DFT results

1. Hg$_{2}$SSe in P3m1: PBEsol V/N 27.3 Å³/atom
2. N$_{6}$Nb$_{4}$TiV in P3m1: MACE-MPA-0 (machine-learned potential) (remark: without LO-TO splitting) highest Γ-point phonon frequency 520 cm-1